{"compound": "4H-SiC", "system": "oxygen-on-carbon substitution adjacent to a nitrogen-on-carbon substitution (OC–NC), C h site and C k site, spin polarization 1 μB at q=0, 0 μB at q=-1, metastable atomic arrangement at q=0", "method": "DD-r2SCAN", "remark": "one charge is never the lowest (negative U); it has rearranged away from the named sites", "transition level above valence band (0/-1) [eV]": 2.85, "transition level below conduction band (0/-1) [eV]": 0.65}
{"compound": "3.0×10²¹ cm⁻³ Pb-doped SiC (polytype 4H, P63mc, C-site dopant fraction 6.25%)", "system": "neutral dopant in a periodic supercell, hexagonal site with 4 Si neighbors, undoped r2SCAN lattice parameters, 3m site symmetry, without SOC", "method": "TASK on r2SCAN geometries", "remark": "not checked against measurements; the structure may be peculiar to so small a cell; another form is close in energy, and other methods may prefer it; the doped cell is a semimetal", "calculated mean energy of the second-lowest impurity band in the gap (above the valence band edge) [eV]": 2.23, "calculated bottom of the second-lowest impurity band in the gap (above the valence band edge) [eV]": 1.62, "calculated top of the second-lowest impurity band in the gap (above the valence band edge) [eV]": 3.31, "filling of the second-lowest impurity band in the gap [%]": 81, "share on Pb of the second-lowest impurity band in the gap [%]": 32, "share on Pb's neighbors of the second-lowest impurity band in the gap [%]": 24}
{"compound": "a-HfO2 on a-InGaZn4O7", "system": "O atom (bonded to 2 Zn at 2.04 to 2.12 Å, 1 Hf at 2.06 Å and 1 In at 2.34 Å; 2.3 Å from the defect's centre; 1.0 Å into the amorphous InGaZn4O7 from the interface) at an O vacancy (charge 0; 0.6 Å into the amorphous InGaZn4O7 from the interface) in a stack", "method": "r2SCAN ΔSCF on HSE06 geometries", "remark": "atoms' shifts narrowly missed their lab check; one small model of the interface", "core-level O 1s binding-energy shift (relative to the mean line inside the amorphous InGaZn4O7 without the defect) [eV]": -0.72}
{"compound": "RhSi", "space_group": "No. 62", "system": "P_i diffusion, stable configuration: substitutional P on the Si sublattice plus the ejected Si atom", "method": "RPBE on rescaled r2SCAN geometries", "remark": "not checked against measurements; the lowest interstitial has a host atom off its site, which may take a high barrier to reach; in the undisturbed crystal it would dissolve less, bind to vacancies more strongly and perhaps move faster; one hop wasn't confirmed by a DFT saddle, so a barrier may be higher; reaching this path from the most stable site may cost more", "migration barrier for diffusion along [010] (without zero-point energy) [eV]": 0.84, "migration barrier for diffusion along [010] (with zero-point energy from r2SCAN) [eV]": 0.83}
{"compound": "wurtzite BeO", "system": "In_i diffusion, path: the lowest for long-range travel, charge +1", "method": "DFT-r2SCAN", "remark": "a rival form or path lies close; not checked against measurements", "lowest principal value of the saddle's elastic dipole less the ground state's orientation average (positive if it expands the crystal) [eV]": -3.1, "middle principal value of the saddle's elastic dipole less the ground state's orientation average (positive if it expands the crystal) [eV]": 2.2, "highest principal value of the saddle's elastic dipole less the ground state's orientation average (positive if it expands the crystal) [eV]": 18.1}
{"compound": "Dy2O3", "space_group": "Ia-3", "system": "Na on Dy's site, on the 8a site with 6 O neighbours at a mean 2.28 Å", "method": "DFT-HSE06", "remark": "the host's gap may be too narrow; 4f levels left out", "transition level above valence band (+2/0) [eV]": 0.97, "transition level below conduction band (+2/0) [eV]": 4.49}
{"compound": "reaction AlH2(N(CH3)3)* → AlH(N(CH3)3)* + H* on Al/Cu-terminated θ-CuAl2(101)", "method": "rev-vdW-DF2", "Al-H distance in the transition state (breaking bond) [Å]": 2.01, "magnitude of the transition state's imaginary frequency (rigid slab) [cm-1]": 427, "net Bader charge on the adsorbate in the transition state [e]": -0.30, "zero-point correction to the forward barrier [eV]": -0.05}
{"compound": "monoclinic HfO2 (P21/c) with compensating vacancies on 1.56% of the O sites and 6.25 cat.% La successively filling adjacent cation planes perpendicular to the b axis of the polar phase", "system": "Hf30La2O63 cell at its equilibrium lattice parameters", "method": "DFT (LDA)", "remark": "not checked against measurements", "energy relative to the polar Pca21 phase [meV per formula unit]": -26.4}